{"formula": "MoP2", "sg": "Cmc21, no. 36", "case": "(100) face, d_slab = 9.4 Å", "xc": "HSE06", "density of states N(E) averaged over approximately EF ± 0.2 eV [states/eV per atom]": 0.372}
{"formula": "In5GaP2Sb4", "sg": "P1", "case": "Sn substituting for In (site 3 of 5), 1 in 10", "xc": "PET-MAD-S 1.6 (machine-learned potential)", "substitution energy [eV]": 0.51}
{"formula": "Ca4N2ClI", "sg": "R-3m, no. 166", "case": "As on the N site, 1/8 substitution", "xc": "MS1", "remark": "doubtful: it includes the strain energy of another functional's geometry", "substitution energy [eV]": 0.39}
{"formula": "CdPb2S2Se", "sg": "I4/mmm, no. 139", "case": "Bi on the Pb site, 1/10 substitution", "xc": "PBEsol", "substitution energy [eV]": 0.66}